crystal  space group  case  method  remark  θD from the mean sound velocity [K]  lab value
ordered Ge0.9Si0.1  No. 119  -  LDA  -  377.5  -
Al6N5P  No. 8  -  PET-OMat-S (machine-learned potential)  -  786.8  -
B2PAs  No. 115  -  GFN1-xTB (tight binding)  -  786.7  -
B2 rhodium aluminide  No. 221  -  PET-OMat-S (machine-learned potential)  -  474.7  -
B3Al2As5  No. 5  -  MACE-MPA-0 (machine-learned potential)  -  393.2  -
SnSF2  No. 123  -  r2SCAN  -  382.6  -
WZ indium phosphide  -  -  r2SCAN+D3(BJ)  -  302.8  InP (zincblende, F-43m): Debye temperature 321 K (300 K)
Zn3CdS3Se  Amm2  -  PBE  -  283.6  -
wurtzite boron phosphide  -  -  r2SCAN+D3(BJ)  -  1107  BP (F-43m): Debye temperature 985 K
stumpflite (PtSb)  -  starting from the P63/mmc structure  PBEsol  -  204.6  -
Al5GaAs6  No. 157  -  PBE  -  366.8  -
BaAlSn  No. 187  constrained to the BaAlGe lattice  PBEsol  -  289.7  -
SnGeSi4N8  No. 6  -  SevenNet-l3i5+D3(BJ) (machine-learned potential)  -  620.3  -
ordered ZnSe0.5Te0.5  No. 156  -  r2SCAN+rVV10  -  247.2  -
L21 VMn2Al  -  -  PBEsol  doubtful  592.0  -
SnSeTe  P3m1  on the lattice of PtSeTe  r2SCAN+rVV10  -  152.5  -